At the r2SCAN level, LaNiSi2 in Cmcm shows a Si 3p orbital occupancy per atom of 2.9 and a normalized first moment of the occupied Si 3p projected density of states about E_F of -3.27 eV.